Calculated properties

compound	symmetry	system	functional	remark	result
amorphous SiO2 with an orthorhombic Hf0.5Zr0.5O2(100) overlayer	-	added Cl atom (bonded to 1 Zr at 2.45 Å and 2 Hf at 2.52 to 2.84 Å; 0.6 Å into the orthorhombic Hf0.5Zr0.5O2 from the interface) at an O vacancy with added Cl (charge -1; 0.6 Å into the orthorhombic Hf0.5Zr0.5O2 from the interface) in a stack	PBEsol ΔSCF on HSE06 geometries	atoms' shifts narrowly missed their lab check; one small model of the interface; the alloy is an ordered stand-in	core-level Cl 2p3/2 binding energy (from the valence band maximum of orthorhombic Hf0.5Zr0.5O2, calibrated to one measured line) 196.98 eV
isolated Nb atom adsorbed at the B-type ledge of Rh(111) (triangular microfacet geometry)	-	-	transition-state theory on r2SCAN+rVV10 with PBEsol's prefactor	this method missed its lab check on barriers; the adatom is metastable, as it's lower once it enters or rearranges the surface; the slab's magnetism may be an artefact	single-path rate of adatom descent at the step via the hopping mechanism at 25 °C 24 s⁻¹; single-path rate of adatom descent at the step via the hopping mechanism at 100 °C 3700 s⁻¹; single-path rate of adatom descent at the step via the hopping mechanism at 250 °C 1.2e+06 s⁻¹; single-path rate of adatom descent at the step via the hopping mechanism at 400 °C 2.8e+07 s⁻¹
monoclinic HfO2	-	W_Hf-Sn_Hf associate, charge -2, spin 1, about C1 symmetry, nucleus: Hf with 7 O at 2.06 to 2.26 Å, 3.39 Å from the atom with the most spin	r2SCAN on HSE06 geometries	hardly checked against measurements for such a metal; the isotropic part lacks core polarization	¹⁷⁷Hf isotropic hyperfine parameter a_iso 6.94 MHz; axial part (A∥ − A_iso)/2 of the ¹⁷⁷Hf hyperfine tensor -0.21 MHz
Cl/Si(100) at a coverage of 10.2 atoms/nm² (starting from the clean p(2×2) buckled-dimer surface)	-	one impact of a neutral 50 eV Ar atom, incident along the normal, aimed at a point 0.1 Å from the middle of the widest gap between the top atoms, trajectory axis 0.29 Å from Cl sitting 1.1 Å below the top and 0.60 Å from Si sitting 3.0 Å below the top, slab temperature 0 K, at maximum force on the projectile	r2SCAN	not checked against measurements; one trajectory, not a mean	potential energy U, with U = 0 for the slab at rest and the projectile infinitely far away 25.44 eV
amorphous Al2O3 on amorphous SiO2	-	O atom (bonded to 1 Si at 1.63 Å and 1 Al at 1.69 Å with an angle of 124°; 4.7 Å from the defect's centre; 0.8 Å into the amorphous SiO2 from the interface) at interstitial H (charge -1; 2.2 Å into the amorphous Al2O3 from the interface) in a stack	r2SCAN ΔSCF on HSE06 geometries	atoms' shifts narrowly missed their lab check; one small model of the interface; includes a wider rearrangement of the stack; includes this model's interface dipole	oxygen 1s binding energy minus its average over the interior of the amorphous Al2O3 lacking the defect -0.34 eV
substitutional C on an O site with added H near the amorphous SiO2/amorphous InGaZnO4 interface	-	1.2 Å into the a-SiO2 from interface 1	HISS	one site in one model; includes a wider rearrangement of the stack; an unsure charge correction; the passivant doesn't stay bonded at the defect; not checked against measurements	reaction energy of passivation with H2 as the atomic reservoir, EF at midgap of amorphous InGaZnO4 (negative if exothermic) -1.44 eV
single W adatom on the Cu_0.75Ge_0.25 top layer of Cu(111)	-	-	transition-state theory on PBEsol	not checked against measurements; the adatom is metastable, as it's lower once it enters or rearranges the surface; functionals disagree on its spin; the added element's arrangement is assumed; the prefactor is assumed, and may be tenfold off	hopping rate per path in the easiest direction at 25 °C 2.9e+11 s⁻¹
ordered Hf0.5Zr0.5O2	Pc	Sr_Hf-Si_Hf associate, polar orthorhombic phase, Hf and Zr in alternate (001) planes, charge -2, atom: Sr with 8 O at 2.35 to 3.02 Å, part of the defect	r2SCAN ΔSCF	such values missed their lab check, which had only other elements	Sr 3d core-level binding energy shift relative to substitutional Sr on the Hf site in charge state -2 0.58 eV; initial-state contribution to the Sr 3d core-level shift relative to substitutional Sr on the Hf site in charge state -2 0.57 eV; final-state screening term in ΔEB(Sr 3d) relative to Sr_Hf(q = -2) 0.01 eV
N vacancy near the heterointerface of Al0.5Ga0.5N grown pseudomorphically on GaN(0001)	-	1.0 Å from interface 1 into the Al0.5Ga0.5N facing the Ga-polar (0001) face of GaN, bonded to 1 Al plus 3 Ga	HSE06	one site in one model; one charge is only metastable; this method missed its lab check	Franck–Condon (vertical) charge transition level, 0 → -1, above the GaN valence band edge 4.01 eV; structural relaxation energy after vertical charging, q = -1 to q = 0 0.77 eV
near-interface C dangling bond (three C–Si back bonds) in polar-face 4H-SiC/SiO2 after O addition	-	at a depth of 1.0 Å in 4H-SiC, measured from interface 2 between its C face (000-1) and SiO2	TASK	one site in one model; shallow levels aren't counted; a lower structure may be missing; the passivant also bonds to other atoms	favored charge state with the Fermi energy at the 4H-SiC VBM 1 e; stable charge state at the CBM of 4H-SiC -1 e
scission of surface-bound CCH2CHCCCHCHC into surface-bound CCH2CHCC and CHCHC on Ir(100)	-	-	harmonic transition-state theory on RPBE//rev-vdW-DF2	-	log₁₀ of the forward rate constant kf (s⁻¹) at 200 °C -3.9; log₁₀ of the forward rate constant kf (s⁻¹) at 300 °C -0.8; log₁₀ of the forward rate constant kf (s⁻¹) at 400 °C 1.4; 300 °C reverse rate constant per site at unit coverages, log10(k/s⁻¹) 1.0
indium gallium oxide (amorphous, 1 In per 5 Ga)	-	O atom (bonded to 2 Ga; 3.69 Å from the defect) at interstitial H (charge +1; as a hydroxyl; nearest metals Ga at 2.3 Å, Ga at 2.5 Å, Ga at 2.5 Å, Ga at 2.7 Å and Ga at 3.2 Å)	LAK on r2SCAN geometries	such values missed their lab check; a learned potential made the glass	C_Q(¹⁷O) -6.42 MHz
gallium zinc oxide (amorphous, 1 Ga per 2 Zn)	-	O atom (bonded to 1 Ga and 2 Zn; 3.78 Å from the defect) at interstitial H (charge -1; as a hydroxyl; nearest metals Ga at 2.5 Å, Zn at 2.6 Å, Ga at 2.7 Å, Zn at 2.7 Å and Zn at 2.7 Å)	LAK on r2SCAN geometries	such values missed their lab check; a learned potential made the glass; metals trap two of the electrons, and in HSE06 such forms are almost never as stable as charge +1	C_Q(¹⁷O) 4.45 MHz
amorphous SiO2 with 4.1 F atoms/nm²	-	O atom (bonded to H and P; donating an H bond to O) of intact adsorbed BuPO3H2, adsorption density 0.69 nm⁻²	HSE06 ΔSCF on r2SCAN+rVV10 geometries	not checked against measurements; one small patch, and a learned potential made the glass; the surface is metastable, as it has a lower form	core-level O 1s binding-energy shift (relative to O bonded to H and P in gaseous BuPO3H2) 0.37 eV
gas-phase ligand exchange TiHCpCl2 + SiH4 → TiH2CpCl + SiH3Cl	-	-	CCSD(T)//ωB97X-D3(BJ)	not checked against measurements	enthalpy change of the reaction at 298 K 111.9 kJ mol⁻¹
MoO2I2 + H → MoO2I + HI reaction with all species adsorbed on Mo(111)	-	-	harmonic transition-state theory on r2SCAN+rVV10//rev-vdW-DF2	the same calculation in rev-vdW-DF2 missed its lab check on barriers; a bond is so stretched that an adsorbate may be little more than its pieces; no saddle, and the path may rise further	log10 of the forward rate constant in s⁻¹ at 200 °C, per site at unit coverages -13.0; log10 of the forward rate constant in s⁻¹ at 300 °C, per site at unit coverages -8.3; log10 of the forward rate constant in s⁻¹ at 400 °C, per site at unit coverages -5.0